Formula & System & Method & Remark & Result \\
\hline
SiMe3Cl adsorbed on 4H-SiC(000-1), with one H on each top C atom & coverage 1.02 per nm², intact & RPBE-D3//r2SCAN+rVV10 & not checked against measurements & energy of adsorption, negative when adsorption is favorable -0.42 eV \\
amorphous In-Ga-Zn-O (In:Ga:Zn = 1:2:1) & O atom (bonded to 3 In and 1 Ga; 3.65 Å from the defect) at interstitial H (charge -1; as a hydroxyl; nearest metals In at 2.7 Å, In at 2.9 Å, Ga at 3.1 Å, Ga at 3.2 Å and In at 3.2 Å) & LAK on r2SCAN geometries & such values missed their lab check; a learned potential made the glass; metals trap two of the electrons, and in HSE06 such forms are almost never as stable as charge +1; includes a lasting rearrangement of the glass & C_Q(¹⁷O) -4.17 MHz \\